{"compound": "VW8", "space_group": "I4/mmm", "method": "r²SCAN", "volume per atom [Å³ per atom]": 15.6}